DFT results

V_O–H complex near the a-Hf₀.₅Zr₀.₅O₂/a-SiO₂ interface, in the amorphous Hf₀.₅Zr₀.₅O₂, 1.2 Å away from interface 1 by HISS (remark: one site in one model; a metastable level in HSE06; the passivant doesn't stay bonded at the defect; the same calculation in HSE06 missed its lab check) => (+2/+1) charge transition level above the a-Hf₀.₅Zr₀.₅O₂ VBM 2.14 eV
cubic nickel (Fm3̄m, #225), free-standing [110] NW (diameter 0.46 nm), 4 atoms in one repeat length by RPBE on rescaled PBEsol geometries => N(E_F) 1.91 states/(eV atom)